Formula, Symmetry, System, Theory, Remark, Result, measured
chalcopyrite magnesium germanium phosphide, -, at p = 6 GPa, DFT (r2SCAN), -, volume per atom 20 Å3/atom, -
Mg2RhAl3, "R-3m, No. 166", -, DFT (r2SCAN), -, ΔEf -0.5 eV per atom, -
La2PdNiPb2, P-6m2, -, AM05, -, D(E) averaged from about 0.2 eV below to about 0.2 eV above EF 0.635 states/eV per atom, -
Bi2GeO5, "Cmc2_1, No. 36", -, hybrid DFT (HSE06), -, computed energy band gap 3.7 eV, "Bi2GeO5 (orthorhombic, Cmc21): optical gap = 3.35 eV (powder, nanostructure, from absorption edge near 370 nm, nanosheet microflowers, UV-vis diffuse reflectance)"
BaYCrNiO5, "P4mm, No. 99", -, hybrid DFT (HSE06), -, net magnetic moment μ 0.3 Bohr magnetons per atom, -
NbMnAl, "P6_3/mmc, No. 194", -, MACE-MPA-0 (machine-learned potential), -, single-crystal elastic constant C44 33.45 GPa; Poisson's ratio (Voigt–Reuss–Hill average) 0.347; longitudinal wave velocity of the polycrystalline aggregate 5.481 km s⁻¹; aggregate shear-wave velocity VS 2.652 km s⁻¹; elastic Debye temperature θD 358.0 K, -
RhSn, Pnma, +2.4% biaxial strain in the (100) plane, DFT (r2SCAN), -, longest center-to-vertex distance in the Rh coordination polyhedron 2.867 Å; perpendicular strain ε⊥ along the (100) normal -2.163 %, -
Ni2CoGe, "F-43m, No. 216", -, AM05, -, computed energy band gap 0.0 eV, -
C7H11NO5, "P-1, No. 2", uniaxial strain ε = +2% along [010], DFT (r2SCAN), doubtful, electron effective mass 6.65 m0, -
Y3Sc3AsSe5, Cm, -, v2-sregTM, -, D(E) averaged from about 0.4 eV below to about 0.4 eV above EF 0.502 states/eV per atom, -
Hg2Sn2SeTe3, "C2/m, No. 12", at the lattice parameters of Pb2Sn2SeTe3, DFT (r2SCAN), -, D(E) averaged from about 0.2 eV below to about 0.2 eV above EF 0.378 states/eV per atom, -
Y4AsSb2Se, "P2/m, No. 10", -, PET-OMat-S (machine-learned potential), -, volume per atom 27 Å3/atom, -
TiNiCu2, "P4/nmm, No. 129", -, SCAN, -, computed energy band gap 0.0 eV, -
PbTaNbV2O11, "R3m, No. 160", biaxially strained by -1% in the (0001) plane, DFT (r2SCAN), doubtful, harmonic mean of the directional hole effective masses 1.988 m0, -
LiLa2RuO6, C2/m, -, HLE16, -, computed energy band gap 1.0 eV, -
C6H5N3OSe, "P2_1, No. 4", at p = 6 GPa, HSE06+D3(BJ), -, computed energy band gap 2.9 eV, -